Simulation summary

| formula | symmetry | case | theory | remark | result |
|---|---|---|---|---|---|
| adsorbed OH on the NH-terminated TiN(111) surface, with NH groups occupying all of the next N positions | - | associative (non-dissociative) adsorption at 1.08 nm⁻² | vdW-DF2 | not checked against measurements; an idealized termination; a bond of the surface opens | adsorption energy E_ads (negative = exothermic) -3.42 eV |
| Si DB (three Si back bonds) with the DB atom replaced by B near the HfO2/Si(001) interface | - | interface 1 (HfO2 on the upper Si(001) face), 0.6 Å into the Si | TASK | one site in one model; one charge is only metastable; the same calculation in HSE06 missed its lab check | (-1/-2) charge transition level above the Si VBM 1.55 eV |
| reactant complex of the gas-phase ligand exchange Mo(CH2CHCH2)Cp(CO)2 + Al(CH3)3 → Mo(CH2CHCH2)(CH3)(CO)2 + Al(CH3)2Cp | - | calculated as a singlet | ωB97X-D3(BJ) | - | Al–C distance (bond formed in the reaction) 4.19 Å; Al-C Mayer bond order (bond formed by the reaction) 0.00 |
| In2O3 (Ia-3) at a substitutional Tl doping level of 1.9×10²¹/cm³ (6.25% of In positions) | - | periodic array of neutral dopants, site beside 6 O, at the undoped r2SCAN lattice, site symmetry 2 | DFT (r2SCAN) | not checked against measurements; another form is close in energy, and other methods may prefer it | average Tl nearest-neighbor distance 2.261 Å; min. NN distance of Tl 2.193 Å; longest Tl nearest-neighbor bond length 2.297 Å; deviation of the thallium position from the ideal site 0.01 Å; avg. NN bond length of the replaced host atom (undoped) 2.189 Å; mean linear strain ε_lin if the fixed-cell constraint were released 0.276 % |
| CO on amorphous Si3N4 bearing NH2 and NH at 4.3 and 4.3 per nm², respectively | - | associative (non-dissociative) adsorption at 0.86 nm⁻² | RPBE-D3//r2SCAN+rVV10 | not checked against measurements; one small patch, and a learned potential made the glass; the surface is metastable, as it has a lower form; at best metastable, as a reacted form is lower in r2SCAN+rVV10 | adsorption energy E_ads (negative = exothermic) -0.25 eV |
| reaction CO* → C* + O* on N-terminated ε-TaN(10-11) | - | - | rev-vdW-DF2 | this method missed its lab check | energy barrier for the surface reaction from the adsorbed initial state 0.71 eV; energy of the activated complex relative to the reactant in the gas phase -1.25 eV |
| organosilicate glass (SiCOH) with 25% of its bridges as Si-CH2-Si (Si32C16O48H32 model) | - | one HF molecule, site of lowest insertion energy in one supercell, nearest atom of the unperturbed glass 2.44 Å from its center, tightest contact H–O 1.72 Å | rev-vdW-DF2 on r2SCAN+rVV10 geometries | not checked against measurements; the glass is a bond-switching model | energy of solution from the gas phase (negative if energetically favourable) -0.54 eV |
| amorphous In-Ga-Zn oxide (In:Ga:Zn = 1:3:2) | - | O atom (bonded to 1 In, 1 Ga and 1 Zn; 2.94 Å from the defect) at an O vacancy holding one H (charge -1; as H on metal; the missing O was bonded to 3 Ga; nearest metals Ga at 1.4 Å, In at 2.1 Å, Zn at 2.4 Å, Ga at 3.3 Å and Ga at 3.4 Å) | DFT (r2SCAN) | not checked against measurements; a learned potential made the glass; metals trap two of the electrons, and in HSE06 such forms are almost never as stable as charge +1; without the cell's charged background, about 0.2 eV higher per unit of positive charge; with the core hole its sign may differ | initial-state O 1s core-level shift (CLS) from the mean O binding energy in the defect-free film -0.29 eV; initial-state contribution to the O 1s binding energy shift, referenced to the same atom with no defect present -0.11 eV |
| breakdown of CHCHCCHC already adsorbed on nickel (111) into CHCCHC* and CH* | - | - | rev-vdW-DF2 | the barrier may be too low, as DFT didn't follow the whole path | breaking C–C bond length in the transition state 2.02 Å; ν‡ (magnitude of the imaginary frequency, fixed slab) 178 cm-1; Bader charge on the adsorbate in the transition state (net) -1.17 e; ZPE correction to Ea,fwd -0.08 eV |
| clean NiSi(010) (Pnma setting, b the shortest axis) | - | surface Ni atom (bonded to 5 Si, and to Al of the adsorbate; 0.1 Å below the adsorbate-free surface's top heavy atom) beside reacted AlMe2Cl (split into CH3AlCl (on Ni and Si) and CH3 (on Si)), at a coverage of 0.89/nm² | PBEsol ΔSCF on r2SCAN+rVV10 geometries | its lab check passed, but had no case like this; the thin slab distorts; the surface is metastable, as it has a lower form; other products may be lower | Ni 2p3/2 relative binding energy (substrate line set to zero) -0.43 eV |
| Si(001) surface with a 2×1 surface unit cell and H termination | - | reaction H* + H* → H2(g) (recombinative desorption) with one atom from each of two neighbouring top atoms that aren't dimerised (SiH-H and GeH-H), 2.36 nm² slab cell | r2SCAN+rVV10 | not checked against measurements | reaction energy including product desorption 0.06 eV; E_rxn, adsorbed final state, no desorption 0.03 eV; desorption energy of the gas-phase product 0.03 eV |
| cation-deficient wurtzite AlN with 2.08% of cation sites vacant to compensate Hf on 6.25% of cation sites | - | (0001) film, in-plane biaxial strain 0%, a single quasi-random Al44Hf3N48 configuration | r2SCAN+rVV10 | this method missed its lab check | kt^2 9.1 % |
| HF2⁻-induced rupture of the Si–C bond of Si(OH)3-CH2SiH3 (a molecular model of SiC or SiCO) in aqueous media | - | 1 M etchant, 3 more waters treated explicitly, associative channel | ωB97M-V/SMD//B3LYP-D4 | this method missed its lab check | electronic part (gas phase) of the Gibbs activation barrier at 25 °C -31.6 kJ mol⁻¹; implicit-solvent correction to the activation free energy at 25 °C 112.0 kJ mol⁻¹; ΔZPE‡ at 25 °C 6.9 kJ mol⁻¹; thermal contribution to the activation enthalpy (excluding zero-point energy) at 25 °C -2.2 kJ mol⁻¹; entropy term (-TΔS) of the free energy barrier at 25 °C 57.8 kJ mol⁻¹ |
| Mo2N | I41/amd | Mn migration by the vacancy mechanism, on Mo's site, paired with a vacancy of Mo, rich limits set by the pure elements or spontaneous vacancies, ignoring other compounds | DFT (r2SCAN) | this method missed its lab check; the host's order may not be its lowest; the perfect host can distort, which makes this less sure; may not be converged with the cell's size; a lower path may be missing; diffusion in real samples may be far faster | Q with thermal equilibrium vacancies (Mo-rich limit) 2.87 eV; Q with thermal equilibrium vacancies (N-rich limit) 2.85 eV |
| one W atom on free-standing graphene with a single C vacancy whose 3 rim atoms are replaced by N | - | - | r2SCAN+rVV10 | not checked against measurements; leaving the opening costs more; a lower state that displaces an atom of the sheet isn't counted | energy barrier for passing through the monolayer from its lowest-energy site 3.14 eV |
| OH-terminated m-HfO2(-111) (terminal OH: 2.3 nm⁻², bridging OH: 2.3 nm⁻²) | - | F atom (bonded to Cl) of intact adsorbed ClF3, at a coverage of 0.76/nm² | r2SCAN ΔSCF on r2SCAN+rVV10 geometries | not checked against measurements; partly dissociated, with a bond stretched by over 18%; at best metastable, as a reacted form is lower | initial-state part of the F 1s shift (relative to F bonded to Cl in gaseous ClF3, 1.61 Å from its heavy neighbour) -3.17 eV |